crystal & theory & remark & result \\
\hline
gaseous Mo(SiH3O)(OH)Cl2 & PBE0-D3(BJ)//ωB97X-D3(BJ) & the singlet is spin-contaminated, so the true gap may be twice this & energy of the singlet relative to the triplet 34.7 kJ/mol \\
gaseous IrI3 & r2SCAN-D4//PBE0-D3(BJ) & a ground state's spin is unsure & energy of the singlet relative to the triplet 12.7 kJ/mol; energy of the quintet relative to the triplet 13.8 kJ/mol \\